Calculated properties

Task: estimate the DFT-r2SCAN result for the (100) surface plane of CdSn4Te5 (#87) (14.8 Å film) (remark: doubtful: it includes the strain energy of another functional's geometry).
Answer: surface energy γ 0.25 J m-2